Calculated properties

amorphous SnO2, reaction Sn-O + HBr → Sn-Br + H-O of one molecule with one Sn-O bond, at one 2.17 Å bond picked as typical, with the attacked Sn bonded to 6 O, and the leaving O to 3 Sn at angles of 101° and 106° to the bond by PBE0-D3(BJ) on r2SCAN+rVV10 geometries (remark: a learned potential made the glass) => computed gap of the cell at Γ (before the molecule comes) 3.08 eV
a-As2Se3, reaction As-Se + NH3 → As-NH2 + H-Se of one molecule with one As-Se bond, at one 2.5 Å bond picked as typical, with the attacked As bonded to 3 Se, and the leaving Se to 2 As at an angle of 88° to the bond by PBE0-D3(BJ) on r2SCAN+rVV10 geometries (remark: a learned potential made the glass; the attacked bond doesn't fully break) => computed gap of the cell at Γ (at the transition state) 2.55 eV, computed gap of the cell at Γ (in the product) 2.59 eV
a-TiSi2O6, reaction Si-O + H2O → Si-OH + H-O of one molecule with one Si-O bond, at one 1.61 Å bond picked as typical, with the attacked Si bonded to 4 O, and the leaving O to 2 Si at an angle of 134° to the bond by PBE0-D3(BJ) on r2SCAN+rVV10 geometries (remark: a learned potential made the glass; the attacked bond doesn't fully break) => computed gap of the cell at Γ (at the transition state) 5.71 eV, computed gap of the cell at Γ (in the product) 5.82 eV
a-In2O3, reaction In-O + HCl → In-Cl + H-O of one molecule with one In-O bond, at one 2.33 Å bond picked for a low transition state, with the attacked In bonded to 6 O, and the leaving O to 4 In at angles of 105°, 120° and 134° to the bond by PBE0-D3(BJ) on r2SCAN+rVV10 geometries (remark: a learned potential made the glass; the molecule falls apart with no barrier) => computed gap of the cell at Γ (in the product) 2.90 eV
borosilicate glass with four B to 15 Si (modelled as Si30B8O72), reaction Si-O + HCl → Si-Cl + H-O of one molecule with one Si-O bond, at one 1.62 Å bond picked as typical, with the attacked Si bonded to 4 O, and the leaving O to 2 Si at an angle of 130° to the bond by PBE0-D3(BJ) on r2SCAN+rVV10 geometries (remark: the glass is a bond-switching model; the highest of 2 saddles) => computed gap of the cell at Γ (at the transition state) 7.61 eV
a-Ga2O3, reaction Ga-O + H2 → Ga-H + H-O of one molecule with one Ga-O bond, at one 1.87 Å bond picked as typical, with the attacked Ga bonded to 4 O, and the leaving O to 3 Ga at angles of 111° and 121° to the bond by PBE0-D3(BJ) on r2SCAN+rVV10 geometries (remark: a learned potential made the glass) => computed gap of the cell at Γ (before the molecule comes) 4.58 eV, computed gap of the cell at Γ (with the molecule beside it, before it reacts) 4.60 eV
a-Zn2SiO4, reaction Zn-O + HCl → Zn-Cl + H-O of one molecule with one Zn-O bond, at one 3.36 Å bond picked for a low transition state, with the attacked Zn bonded to 3 O, and the leaving O to 1 Si and 2 Zn at angles of 64°, 113° and 139° to the bond by PBE0-D3(BJ) on r2SCAN+rVV10 geometries (remark: a learned potential made the glass) => computed gap of the cell at Γ (before the molecule comes) 4.80 eV
a-HfAl2O5, reaction Hf-O + NH3 → Hf-NH2 + H-O of one molecule with one Hf-O bond, at one 3.89 Å bond picked for a low transition state, with the attacked Hf bonded to 6 O, and the leaving O to 1 Al and 2 Hf at angles of 64°, 67° and 134° to the bond by r2SCAN+rVV10 (remark: a learned potential made the glass; the attacked bond doesn't fully break; a higher saddle may lie on the way) => computed gap of the cell at Γ (at the transition state) 4.61 eV
densified vitreous SiO2, reaction Si-O + H2 → Si-H + H-O of one molecule with one Si-O bond, at one 1.63 Å bond picked as typical, with the attacked Si bonded to 4 O, and the leaving O to 2 Si at an angle of 131° to the bond by r2SCAN+rVV10 (remark: the glass is a bond-switching model) => computed gap of the cell at Γ (before the molecule comes) 6.13 eV, computed gap of the cell at Γ (with the molecule beside it, before it reacts) 6.20 eV, computed gap of the cell at Γ (in the product) 5.96 eV